DFT results

(101)-oriented alpha-cristobalite SiO$_2$ with 4.9 Q3 Si-OH surface sites per nm², band of the C-H stretch of CH bonded to two C and O (one mode per cell) at the reacting site after the step O-SiMe3* + AlMe2(OiPr) → O-AlMe(OiPr)* + SiMe4 (earlier: SiMe3(NMe2) binds at O-H and loses NMe2 as HNMe2), cell covering 1.6 square nanometres by r2SCAN+rVV10 (remark: not checked against measurements; the product may have lower forms) → out-of-plane IR intensity per cell 0.5 km/mol